Calculated properties

* ordered Sc0.5In0.5N in R-3m, biaxial ε_∥ = -0.8%, (0001) plane: DFT (PBEsol) calculated direct band gap 2.623 eV